Calculated properties

When an O atom (bonded to 3 In and 1 Ga; 2.74 Å from the defect) at an O vacancy with one H 4.1 Å away (charge -1; as H on metal; the missing O was bonded to 1 In and 2 Ga; the metals nearest to the vacant site are In at 1.6 Å, In at 1.6 Å, In at 2.9 Å, In at 3.2 Å and Ga at 3.5 Å) in amorphous In-Ga-O with In:Ga = 2:1 is calculated with LAK on r2SCAN geometries (remark: such values missed their lab check; a learned potential made the glass; metals trap two of the electrons, and in HSE06 such forms are almost never as stable as charge +1), the C_Q (e²qQ/h) of ¹⁷O is 1.56 MHz.

We ran HSE06 on r2SCAN geometries on an O atom (bonded to 1 Ga and 2 Zn; to 2 Ga and 2 Zn without the defect; 3.39 Å from the defect) at an O vacancy (charge +2; the missing O was bonded to 2 Ga and 1 Zn; nearest metals Ga at 2.0 Å, Ga at 2.4 Å, Zn at 2.7 Å, Ga at 3.5 Å and Ga at 3.7 Å) in amorphous Ga-Zn-O with Ga:Zn = 1:1 (remark: such values missed their lab check; a learned potential made the glass) and found that its C_Q (e²qQ/h) of ¹⁷O is -5.05 MHz.

We ran r2SCAN on an O atom (bonded to 1 In, 1 Ga and 1 Zn; 3.05 Å from the defect) at an O vacancy with one H 2.4 Å away (charge -1; as H on metal; the missing O was bonded to 2 Ga and 1 Zn; the metals nearest to the vacant site are Zn at 1.4 Å, Ga at 1.4 Å, Ga at 2.0 Å, Zn at 3.4 Å and Zn at 3.7 Å) in amorphous InGaZnO4 quenched at 3 K/ps (remark: such values missed their lab check; a learned potential made the glass; it may ionize in a larger cell; metals trap two of the electrons, and in HSE06 such forms are almost never as stable as charge +1) and found that its C_Q (e²qQ/h) of ¹⁷O is 3.38 MHz and its EFG asymmetry parameter η is 0.62.

We ran r2SCAN on an O atom (bonded to 2 Ga and 2 Zn; 2.77 Å from the defect) at interstitial H (charge +1; as a hydroxyl; nearest metals Zn at 2.3 Å, Ga at 2.4 Å, Ga at 2.9 Å, Zn at 3.0 Å and Ga at 3.1 Å) in amorphous Ga-Zn-O with Ga:Zn = 2:1 (remark: such values missed their lab check; a learned potential made the glass; includes a lasting rearrangement of the glass) and found that its C_Q (e²qQ/h) of ¹⁷O is 2.36 MHz and its EFG asymmetry parameter η is 0.39.

When an O atom (bonded to 2 In and 1 Zn; 3.12 Å from the defect) at an O vacancy holding one H (charge -1; as H on metal; the missing O was bonded to 2 In and 1 Ga; nearest metals Ga at 1.6 Å, In at 1.7 Å, In at 2.4 Å, Zn at 3.3 Å and Zn at 3.7 Å) in amorphous multicomponent oxide with In, Ga and Zn cations in a mole ratio of 5:1:6 is calculated with LAK on r2SCAN geometries (remark: such values missed their lab check; a learned potential made the glass; it may ionize in a larger cell; metals trap two of the electrons, and in HSE06 such forms are almost never as stable as charge +1), the C_Q (e²qQ/h) of ¹⁷O is 5.56 MHz.

When an O atom (bonded to 3 In and 1 Zn; 3.39 Å from the defect) at an O vacancy (charge 0; the missing O was bonded to 2 In and 1 Ga; nearest metals In at 1.5 Å, In at 2.0 Å, Ga at 2.1 Å, Ga at 3.2 Å and Zn at 3.4 Å) in amorphous multicomponent oxide with In, Ga and Zn cations in a mole ratio of 2:1:2 is calculated with LAK on r2SCAN geometries (remark: such values missed their lab check; a learned potential made the glass), the C_Q (e²qQ/h) of ¹⁷O is -1.73 MHz.

When an O atom (bonded to 4 Zn; 2.75 Å from the defect) at an O vacancy (charge +2; the missing O was bonded to 2 In and 2 Zn; nearest metals Zn at 2.3 Å, Zn at 2.4 Å, In at 2.4 Å, In at 2.7 Å and Zn at 2.9 Å) in amorphous In-Zn-O with In:Zn = 1:5 is calculated with HSE06 on r2SCAN geometries (remark: such values missed their lab check; a learned potential made the glass), the C_Q (e²qQ/h) of ¹⁷O is 2.49 MHz.

We ran r2SCAN with semicore states on an O atom (bonded to 2 Ga and 1 Zn at 1.80 to 1.95 Å) in amorphous Ga-Zn oxide (Ga:Zn = 5:1) (defect-free, quenched sample 7) (remark: such values missed their lab check; a learned potential made the glass) and found that its C_Q (e²qQ/h) of ¹⁷O is 4.27 MHz.

We ran r2SCAN on an O atom (neighbours Zn at 1.98 Å (which has 5 O), In at 2.14 Å (6 O), In at 2.22 Å (4 O), In at 2.35 Å (6 O); 3.53 Å from the defect) at an O vacancy (charge 0; the missing O was bonded to 1 In, 1 Ga and 1 Zn; nearest metals In at 1.8 Å, Ga at 2.0 Å, Zn at 2.2 Å, In at 3.3 Å and In at 3.5 Å) in amorphous multicomponent oxide with In, Ga and Zn cations in a mole ratio of 2:3:1 (remark: such values missed their lab check; a learned potential made the glass; includes a lasting rearrangement of the glass) and found that its C_Q (e²qQ/h) of ¹⁷O is -1.90 MHz and its EFG asymmetry parameter η is 0.21.

When an O atom (bonded to 3 Ga at 1.87 to 1.93 Å) in amorphous In-Ga-Zn oxide (In:Ga:Zn = 1:4:1) (defect-free, quenched sample 5) is calculated with r2SCAN with semicore states (remark: such values missed their lab check; a learned potential made the glass), the C_Q (e²qQ/h) of ¹⁷O is 6.03 MHz.

We ran r2SCAN with semicore states on an O atom (bonded to 2 In and 1 Zn at 1.93 to 2.12 Å) (the higher in coupling of 2 such) in amorphous In-Zn-O with In:Zn = 2:1 (defect-free, quenched sample 8) (remark: such values missed their lab check; a learned potential made the glass) and found that its C_Q (e²qQ/h) of ¹⁷O is 4.82 MHz.

We ran LAK on r2SCAN geometries on an O atom (of a hydroxyl; neighbours Ga at 1.88 Å (which has 4 O), Zn at 2.15 Å (5 O), In at 2.32 Å (6 O); H at 1.023 Å; 1.02 Å from the defect) at interstitial H (charge +1; as a hydroxyl; nearest metals In at 2.5 Å, Ga at 2.6 Å, Zn at 2.6 Å, In at 2.6 Å and In at 2.7 Å) in amorphous In-Ga-Zn oxide (In:Ga:Zn = 3:1:1) (remark: such values missed their lab check; a learned potential made the glass) and found that its C_Q (e²qQ/h) of ¹⁷O is -3.88 MHz and its EFG asymmetry parameter η is 0.77.

When an O atom (bonded to 1 In and 2 Ga at 1.87 to 2.12 Å) in amorphous In-Ga-O with In:Ga = 1:5 (defect-free, quenched sample 6) is calculated with LAK on r2SCAN geometries (remark: such values missed their lab check; a learned potential made the glass), the C_Q (e²qQ/h) of ¹⁷O is 5.19 MHz.

When an O atom (bonded to 2 In and 1 Ga; 3.12 Å from the defect) at an O vacancy (charge +2; the missing O was bonded to 1 In and 2 Ga; nearest metals Ga at 2.1 Å, In at 2.3 Å, Ga at 2.4 Å, Ga at 3.0 Å and In at 3.5 Å) in amorphous In-Ga-O with In:Ga = 1:1 is calculated with LAK on r2SCAN geometries (remark: such values missed their lab check; a learned potential made the glass), the C_Q (e²qQ/h) of ¹⁷O is 5.40 MHz.

When an O atom (bonded to 1 In and 3 Zn; 3.59 Å from the defect) at an O vacancy (charge +2; the missing O was bonded to 1 In and 2 Zn; nearest metals Zn at 2.0 Å, Zn at 2.1 Å, In at 2.2 Å, Zn at 3.4 Å and Zn at 3.6 Å) in amorphous In-Zn oxide (In:Zn = 1:1) is calculated with r2SCAN (remark: such values missed their lab check; a learned potential made the glass), the C_Q (e²qQ/h) of ¹⁷O is 3.31 MHz and the EFG asymmetry parameter η is 0.63.

When an O atom (bonded to 4 Zn; 3.13 Å from the defect) at interstitial H (charge -1; as a hydroxyl; nearest metals Zn at 2.3 Å, Zn at 2.4 Å, Zn at 2.4 Å, Zn at 2.7 Å and Ga at 2.9 Å) in amorphous Ga-Zn-O with Ga:Zn = 1:2 is calculated with HSE06 on r2SCAN geometries (remark: such values missed their lab check; a learned potential made the glass; it may ionize in a larger cell; metals trap two of the electrons, and in HSE06 such forms are almost never as stable as charge +1; includes a lasting rearrangement of the glass), the C_Q (e²qQ/h) of ¹⁷O is 2.18 MHz.